First-principles data

Q: What does r2SCAN+rVV10 give for the etch step (*O)SiF3 + HCl(g) → *OH + SiClF3(g) (HCl breaking the last Si-O back bond; once the site has reacted with 3 HF) on siloxane-terminated α-quartz SiO2(0001), bare (cell area 1.44 nm²) (remark: not checked against measurements)?
A: The adsorption energy ΔE_ads of the unreacted species (more negative = more strongly bound) is -0.23 eV, the ΔE (separated reactants → separated products) is 0.34 eV, the overall reaction energy at the best site identified (reactants and products both separated) is 0.27 eV, the reaction energy from separated reactants to adsorbed products is 0.00 eV and the desorption energy of the gas-phase product is 0.35 eV.

Q: What does r2SCAN give for Hf-site Ti paired with N at an interstitial site in monoclinic hafnium(IV) oxide (total spin moment of 0 μB in the -1 charge state and 1 μB in the -2 charge state, with a metastable structure in the -2 charge state) (remark: one charge is never the lowest (negative U); one vibration describes it poorly; such barriers missed their lab check, and real ones can be far lower)?
A: The classical electron-capture energy barrier from the crossing of the configuration-coordinate curves, initial charge -1 is 0.00 eV and the Marcus activation energy for electron capture by the defect in charge state -1 is 0.00 eV.